Simulation summary

PbBi6Te10 in R-3m, ε_biax = -1.5% in the (0001) plane
functional: PBE+D3(BJ)
theoretical lowest direct band-gap energy E_dir: 0.383 eV

Ga2AlPAs2 in Imm2, [001] axis strained by +2.4%, remaining dimensions unchanged
functional: HSE06@PBE
theoretical lowest direct band-gap energy E_dir: 1.583 eV

P2TeO8 in C2/m
functional: LDA
theoretical lowest direct band-gap energy E_dir: 0.956 eV

Mg2TiSnO6 in R3
functional: PBE
theoretical lowest direct band-gap energy E_dir: 3.101 eV